{"formula": "Ti3Se4Te2", "sg": "P-3m1", "case": "neutral Ti vacancy (next to 6 Te), 36-atom cell, from the pure elements", "xc": "PET-OMat-S (machine-learned potential)", "remark": "doubtful: it includes the strain energy of another functional's geometry", "formation energy E_f [eV]": 3.02}
{"formula": "CuCaO2", "sg": "P4/mmm, tetragonal", "case": "neutral Ca antisite on the Cu site, 32-atom supercell, referenced to the pure elements", "xc": "SevenNet-l3i5 (machine-learned potential)", "formation energy E_f [eV]": -2.83}
{"formula": "Ge5SiAsP5", "case": "neutral P vacancy (site 2 of 5) in a sheet, 36-atom supercell, referenced to the pure elements", "xc": "DFT-PBE", "remark": "doubtful", "formation energy E_f [eV]": 2.49}
{"formula": "In5NP2As2", "sg": "Cm, monoclinic", "case": "neutral In antisite on the As site (site 2 of 2), 30-atom supercell, referenced to the pure elements", "xc": "DFT-PBE", "remark": "doubtful: it includes the strain energy of another functional's geometry", "formation energy E_f [eV]": 2.00}